Pu2MgGe2 (P4/mbm) was studied in r2SCAN, where its closest Ge–Ge contact distance equals 2.55 Å, its nearest-neighbour Mg–Ge distance equals 2.86 Å and its nearest-neighbour Pu–Ge distance equals 3.04 Å.
Within HSE06, NbIrCuIn (F-43m) is found to have a computed direct gap Eg^dir of 1.51 eV, a computed E_gap with SO coupling of 0.73 eV and a computed SOC-corrected minimum direct gap of 1.36 eV.
Ti3Ir2Ge3 (P-62m) was studied in r2SCAN, where its absorption cross section per unit volume of a small sphere in water from 400 to 700 nm equals 9.1 μm²/μm³ and its absorption cross section per unit volume of a small sphere in water from 700 to 1350 nm equals 3.3 μm²/μm³.
Within r2SCAN, Sc3IrIn3Si2 (P-62m) is found to have an atomic volume of 19.5 Å³ per atom.
Within r2SCAN, Ca3In2Ga3 (Cmcm) is found to have an average interband ε₂ between 800 and 2500 nm of 28.
Within r2SCAN+U, KFeMo2O8 (P-3m1) is found to have a largest magnetic moment from the spin density integrated over an atomic sphere of 4.05 μ_B.
Ba2CuZn4Ga3 (P-4m2) was studied in r2SCAN, where its main component Vzz of the EFG tensor at Ba equals -3.62 ×10²¹ V/m², its η of the EFG at Ba equals 0.45, its magnitude of the Ba quadrupole coupling constant equals 20.6 MHz, its highest NQR transition frequency for Ba equals 10.7 MHz, its main component Vzz of the EFG tensor at Cu equals 5.17 ×10²¹ V/m² and its η of the EFG at Cu equals 0.00.
YPd3Cu2 (P6/mmm) was studied in r2SCAN, where its imaginary part of the dielectric constant due to interband transitions at 3 eV equals 9.6 and its imaginary part of the dielectric constant due to interband transitions at 5 eV equals 5.0.
NaVTe2 (C2/m) was studied in r2SCAN+rVV10, where its total DOS at the Fermi energy calculated with SOC equals 0.23 per eV per atom.
Within r2SCAN, Sc2MnPt3Si4 (P-4m2) is found to have an average atomic basin volume of scandium from Bader analysis of 11.3 Å3, an average atomic basin volume of manganese from Bader analysis of 11.7 Å3, an average atomic basin volume of platinum from Bader analysis of 25.1 Å3 and an average atomic basin volume of silicon from Bader analysis of 12.7 Å3.
CaZrRh2 (P4/mmm) was studied in r2SCAN, where its average atomic basin volume of calcium from Bader analysis equals 13.2 Å3, its average atomic basin volume of zirconium from Bader analysis equals 13.0 Å3 and its average atomic basin volume of rhodium from Bader analysis equals 24.6 Å3.
YPdIn (Pnma) was studied in r2SCAN, where its formation energy from the elements equals -0.87 eV/atom.
Ba4Nd2Cd3Se10 (Cmc2_1) was studied in r2SCAN+rVV10 (remark: 4f levels left out), where its computed direct gap Eg^dir equals 1.86 eV.
Ba2SrAs2 (P2_1/c) was studied in r2SCAN+rVV10, where its average atomic basin volume of barium from Bader analysis equals 32.2 Å3, its average atomic basin volume of strontium from Bader analysis equals 21.6 Å3 and its average atomic basin volume of arsenic from Bader analysis equals 50.0 Å3.
Y6Mg23S (Fm-3m) was studied in r2SCAN, where its R(450 nm) equals 71 %, its R(550 nm) equals 67 %, its R(633 nm) equals 67 % and its R(650 nm) equals 68 %.
Ni3Pd2Pt6 (P-1) was studied in r2SCAN, where its number of electrons in occupied 3d states per Ni atom equals 8.7, its centre of gravity of the occupied Ni 3d states with respect to the Fermi energy equals -2.26 eV, its number of electrons in occupied 4d states per Pd atom equals 9.3, its centre of gravity of the occupied Pd 4d states with respect to the Fermi energy equals -3.05 eV, its number of electrons in occupied 5d states per Pt atom equals 9.0 and its centre of gravity of the occupied Pt 5d states with respect to the Fermi energy equals -3.46 eV.